Computed values

rev-vdW-DF2 run on CH2C on C-precovered Ir(111) (3.9 C/nm²), 1.03 nm² cell (remark: the search may have missed a lower arrangement of the layer) finished: net charge of the adsorbed species by Bader analysis = -0.27 e, work function change upon adsorption, ΔΦ = -0.39 eV, top harmonic vibrational frequency of the adsorbed species = 3098 1/cm
r2SCAN+rVV10//rev-vdW-DF2 run on the reaction Si2Cl6* → SiCl2SiCl3* + Cl* on Ni/Si-terminated NiSi(111) precovered with 2.6 PF3 per nm², 1.16 nm² cell (remark: the same calculation in rev-vdW-DF2 missed its lab check on clean surfaces' barriers; the saddle is mainly another motion than the bond's breaking) finished: Ea from the adsorbed reactant = 0.63 eV, transition-state level on the energy profile, with the gas-phase reactant as zero = 0.10 eV, ΔΔE_TS (covered − clean, each vs. gas phase) = 0.15 eV
LAK on r2SCAN geometries run on Ge (Fd-3m) substitutionally doped with 1.4×10²¹ cm⁻³ Cd (3.12 at.%), periodic array of neutral dopants, at the undoped r2SCAN lattice, no spin-orbit coupling, conduction band edge taken at L (remark: not checked against measurements) finished: dopant-induced energy shift of the lowest-lying state split from the valence-band edge = -0.801 eV, share of the valence-band-edge spectral weight in the lowest split level = 20 %, energy shift upon doping of the second-lowest component of the split valence band maximum = 0.467 eV, weight of the second-lowest split VBM level in the spectral function = 77 %
ωB97M-V//ωB97X-D3(BJ) run on gas-phase dissociative ionization e⁻ + VCpF → VCp⁺ + F + 2 e⁻ (remark: not checked against measurements) finished: thermochemical threshold at 0 K = 12.23 eV
r²SCAN run on amorphous oxide with a metal composition of In:Ga:Zn = 2:1:3, O atom (bonded to 2 Ga and 1 Zn; 3.14 Å from the defect) at an O vacancy (charge 0; the missing O was bonded to 3 In; nearest metals In at 1.9 Å, In at 2.0 Å, In at 2.6 Å, Ga at 2.7 Å and Ga at 3.2 Å) (remark: not checked against measurements; a learned potential made the glass; with the core hole its sign may differ) finished: initial-state O 1s core-level shift (CLS) from the mean O binding energy in the defect-free film = -0.50 eV, defect-induced initial-state shift in the O 1s binding energy of the same atom = 0.07 eV
r²SCAN run on m-zirconia, Tc-for-Zr substitution (TcZr), net spin 2 μB at charge -3 and 1 μB at charge -4, in a metastable form at charge -3 (remark: one charge is never the lowest (negative U); the carrier changes its orbital on the way; one vibration describes it poorly; from an extrapolated curve; such barriers missed their lab check, and real ones can be far lower) finished: classical electron-capture energy barrier from the crossing of the configuration-coordinate curves, initial charge -3 = 0.55 eV, Marcus barrier for conduction-band electron capture by the -3 charge state = 0.27 eV
r²SCAN run on ferroelectric lithium niobate in No. 161, Rh-for-Nb substitution (RhNb) (remark: the spin is unsure; a lower state may be missing) finished: number of unpaired spins in charge state -3 = 1, m_loc(Rh), q = -3, PAW-sphere projection = 0.39 μB
DD-PBE0 on HSE06 geometries run on monoclinic hafnium oxide in No. 14, In-Li pair (In_Hf–Li_i), charge +1, spin 1/2, about C1 symmetry, nucleus: Hf with 7 O at 2.05 to 2.24 Å, 3.56 Å from the atom with the most spin finished: ∫(ρ↑ − ρ↓) dV over the atom's Voronoi cell = -0.005 electrons